Zr2TaNbTe8 (space group P-3m1), V_Te^{×} (site 3 of 4), 36-atom supercell, elemental reference states
functional: r²SCAN
remark: doubtful: it includes the strain energy of another functional's geometry
defect formation energy: 2.52 eV

YGa2Sb (space group P4/mmm), V_Y^{×}, 32 atoms/cell
functional: HSE06
density of states within about 0.4 eV of the Fermi level: 0.396 states/eV per atom

sodium monophosphide (NaP) (space group P2_12_12_1), (001) surface plane, 15.1 Å thick layer
functional: r2SCAN+rVV10
ionization energy: 2.63 eV

La2Sc2Sb2P (space group I4/mmm), (100) surface, 9.6 Å film
functional: PET-OMat-S (machine-learned potential)
surface energy: 0.65 J/m2